HF₂⁻-induced splitting of SiF₃-OSi(OH)₃ (SiO₂ model cluster) at its Si–O bond under aqueous conditions, microsolvated by 4 extra waters, 1 mol/L etchant, associative route by ωB97M-V/C-PCM//B3LYP-D4 (remark: this method missed its lab check) -> G_rel of the reactant complex (RC) at 25 °C, with the infinitely separated reactants set to zero 0.2 kJ mol⁻¹, Gibbs free energy of the first intermediate (adduct) relative to the separated reactants at 25 °C -33.0 kJ mol⁻¹, Gibbs free energy of TS2 (Si–F bond formation with H transfer) relative to the separated reactants at 25 °C -7.9 kJ mol⁻¹, Gibbs free energy of the second intermediate (adduct) relative to the separated reactants at 25 °C -24.6 kJ mol⁻¹, relative Gibbs energy of intermediate 3 (adduct, 25 °C, separated reactants = 0) -49.6 kJ mol⁻¹, Gibbs free energy change at 25 °C on going from the separated reactants to transition state 4 (breaking of the Si-O bond) -31.1 kJ mol⁻¹
Ti–O bond cleavage in TiF₃-OTi(OH)₃ (a cluster model of TiO₂) by HCl in aqueous solution, 3 extra explicit H2O, [preassociated etchant] = 1 M, via initial coordination of the entering group to the metal by ωB97M-V/C-PCM//B3LYP-D4 (remark: this method missed its lab check; includes the metal's uptake of water; the metal may hold too few waters; forms with a further bridge, which can be much lower, were left out) -> G_rel of the reactant complex (RC) at 25 °C, with the infinitely separated reactants set to zero -64.3 kJ mol⁻¹, activation free energy from the separated reactants to the first transition state (Ti–Cl bond formation) at 25 °C -49.2 kJ mol⁻¹, free energy of intermediate 1 (bond not yet cleaved, new ligand other than water bound to the metal) at 25 °C with respect to the separated reactants -78.4 kJ mol⁻¹, free energy of the hydrogen-transfer transition state TS2 with respect to the isolated reactants at 25 °C -18.7 kJ mol⁻¹, ΔG(TS3, Ti–O cleavage) vs. separated reactants at 25 °C -13.5 kJ mol⁻¹